Calculated properties

When a dangling bond on a Ga atom back-bonded to two As and one O, near the interface between Al$_2$O$_3$ and GaAs(001) terminated by Ga (0.5 Å into the GaAs from interface 2, the lower cation-terminated (001) face of GaAs against Al2O3, total charge +1, reaction: Ga-H + H on an anion → bare Ga + H2) is calculated with r2SCAN (remark: one path at one site in one model; not checked against measurements), the forward barrier is 0.77 eV, the reverse barrier is 0.28 eV and the reaction energy (final less initial state) is 0.50 eV.

We ran r²SCAN+rVV10 on the reaction N-H* + Mo(MeCp)(CO)2(NO) → N-Mo(CO)2(NO)* + MeCpH (Mo(MeCp)(CO)2(NO) = dicarbonyl(methylcyclopentadienyl)(nitrosyl)molybdenum) at a full inhibitor layer of acetic acid (bound by AcOH + NH2* → C2H3O2* + NH3; 4.3 per nm²) on amorphous Si$_3$N$_4$ film surface with NH$_2$ and NH site densities of 4.3 and 4.3 nm⁻², respectively (1.16 nm² cell) (remark: one patch of a glass that a learned potential made; the slab has a lower form) and found that its Bader charge of the reacting N atom at the transition state is -2.10 e, its Bader charge of the reacting H atom at the transition state is 0.36 e, its Bader charge of the reacting Mo atom at the transition state is 1.77 e and its Bader charge of the reacting C atom at the transition state is -0.20 e.

When As$_{W}$ in 2H-tungsten(IV) selenide is calculated with HSE06 (remark: a further charge may be stable; this method missed its lab check), the highest stable charge is 0.00 e.

When polar orthorhombic (Pca21) Hf0.5Zr0.5O2 with Ga on 6.25% of the cation sites and compensating vacancies on 1.56% of the O sites (clamped to the polar phase's (001) plane at +1% biaxial strain, in its own lowest orientation, one quasi-random Hf15Zr15Ga2O63 cell) is calculated with r2SCAN (remark: not checked against measurements), the shortest edge of the pseudocubic cell is 5.017 Å, the middle edge of the pseudocubic cell is 5.089 Å and the longest edge of the pseudocubic cell is 5.316 Å.

We ran r²SCAN+rVV10 on a capacitor at V = 0 (film: wurtzite Al$_{0.67}$Sc$_{0.33}$N (0001), both electrodes: ZrN (111) with Zr termination) (8 cation planes thick, ordered alloy with zigzag chains of the rarer cation, rock-salt ZrN strained to fit the film, abrupt single-domain model, planes counted from the interface that the polarization points away from) (remark: not checked against measurements) and found that its density of states at the Fermi level in cation plane 1 is 0.052 per eV per cation, its density of states at the Fermi level in cation plane 2 is 0.0059 per eV per cation, its density of states at the Fermi level in cation plane 3 is 0.0010 per eV per cation, its density of states at the Fermi level in cation plane 4 is 0.00018 per eV per cation, its density of states at the Fermi level in cation plane 5 is 0.00021 per eV per cation and its density of states at the Fermi level in cation plane 6 is 0.0010 per eV per cation.

We ran HSE06 on the V$_{C}$-B$_{C}$ complex in 4H-carborundum (P6$_3$mc, #186) (in its lowest form at each charge) (remark: not checked against measurements) and found that its transition level above valence band (+1/0) is 1.98 eV, its pressure coefficient of the transition level's height above the valence band (+1/0) is -6 meV/GPa and its pressure coefficient of the transition level's depth below the conduction band (+1/0) is 8 meV/GPa.

When P substituting for Ni at the Σ3 (112)[1-10] symmetric tilt grain boundary in CsCl-type NiAl (most stable site, one solute atom per 0.80 nm²) is calculated with r2SCAN, the shortest P-Ni distance from the solute is 2.13 Å, the shortest P-Al distance from the solute is 2.37 Å and the Voronoi volume of the P solute is 12.5 Å³.

We ran ωB97M-V//ωB97X-D3(BJ) on gaseous CBr2I2 (name: dibromodiiodomethane) and found that its vertical ionization energy is 9.30 eV.

When the asymmetric 48.6° grain boundary (2 -5 0)/(-14 -1 8) (Σ87) in L12 Al3Sc is calculated with PBEsol + Landauer transport (remark: the same calculation in r2SCAN missed its lab check on pure metals' clean boundaries), the specific resistance is 1.85 fΩ m², the mean electron reflection probability (incident from the (2 -5 0) grain) is 51.9 %, the mean electron reflection probability (incident from the (-14 -1 8) grain) is 51.7 % and the Landauer conductance per area is 0.2795 ×10¹⁵ S/m².

We ran r²SCAN ΔSCF on HSE06 geometries on a Si atom (bonded to 3 C at 1.89 to 1.90 Å and 1 Si at 2.45 Å; 1.5 Å from the defect's centre; 0.7 Å into the 4H-SiC from the interface at the Si face (0001) of 4H-SiC) at an O vacancy (charge 0; 0.9 Å into the amorphous SiO2 from the interface at the Si face (0001) of 4H-SiC) in a stack of N-incorporated SiO$_2$ on the polar surfaces of 4H-SiC (remark: atoms' shifts narrowly missed their lab check; one small model of the interface; the frozen core made Si's shifts 12% too large in test molecules) and found that its core-level Si 2p binding-energy shift (relative to the same atom without the defect) is -0.64 eV.

When the reaction BuSH → SH* + C4H9* (BuSH = butanethiol) on clean TiN(100) (1.16 nm² cell) is calculated with r²SCAN+rVV10, the Bader charge of the reacting C atom at the transition state is -0.04 e and the Bader charge of the reacting S atom at the transition state is -0.39 e.

When inward hopping of H atoms at the RhAl(110) surface with Al/Rh termination (1.3 H atoms/nm², from its most stable site on the surface to that up to 2.15 Å deep, no tunneling) is calculated with rev-vdW-DF2 + harmonic transition-state theory (remark: not checked against measurements), the log10 of the rate constant in s⁻¹ (200 °C) is -0.1, the log10 of the rate constant in s⁻¹ (300 °C) is 2.2 and the log10 of the rate constant in s⁻¹ (400 °C) is 3.8.

When Ni$_{i}$ in cubic C (carbon) (Fd$\bar{3}$m, #227) is calculated with r²SCAN with HSE06 band edges (remark: a lower state may be missing; a further charge may be stable), the highest stable charge is 1 e and the lowest stable charge is 0.00 e.

When AlClI$_2$_ads → AlClI_ads + I_ads on aluminum-terminated Al$_3$Ta(110) is calculated with harmonic transition-state theory on RPBE//rev-vdW-DF2, the log10 of the forward rate constant in s⁻¹ (200 °C) is 9.4, the log10 of the forward rate constant in s⁻¹ (300 °C) is 10.0, the log10 of the forward rate constant in s⁻¹ (400 °C) is 10.4, the log10 of the backward rate constant in s⁻¹ (300 °C, per site at unit coverages) is 11.2 and the log10 of the reaction probability per collision from the gas (300 °C) is 0.0.

We ran LAK on r²SCAN geometries on an O atom (bonded to 3 Ga; 3.37 Å from the defect) at an O vacancy holding two H (charge 0; as two H on metals; the missing O was bonded to 4 Ga; nearest metals Ga at 1.8 Å, Ga at 2.1 Å, Ga at 2.2 Å, Ga at 2.3 Å and Ga at 3.2 Å) in glassy Ga$_2$O$_3$ (remark: such values missed their lab check; a learned potential made the glass) and found that its quadrupole coupling C_Q of ¹⁷O is 5.19 MHz.

When the reaction O-AlMe(OiPr)* + O3 → O-Al(OiPr)(OOOMe)* (oxidant's insertion; following O-H* + AlMe2(OiPr) → O-AlMe(OiPr)* + CH4; the grafted Al is bonded to one O and one OH of the surface) on hydroxylated alpha-Al$_2$O$_3$ (0001) surface with 15.3 bridging OH groups per square nanometre (1.37 nm² cell) is calculated with RPBE//r²SCAN+rVV10 (remark: not checked against measurements; a barrierless path may exist; a higher saddle may lie on the way; a lower path may exist; its electronic state is in doubt; one determinant describes ozone poorly; the saddle covers only a later part of the step; the saddle may be that of another motion), the activation barrier (from the start of the path) is 0.12 eV, the transition-state energy (relative to the separated reactants) is -0.36 eV and the reverse barrier is 2.04 eV.